First-principles data

Mg2 Si1 Te4 (I-42m) / LDA / computed lowest direct band-gap energy E_dir: 1.792 eV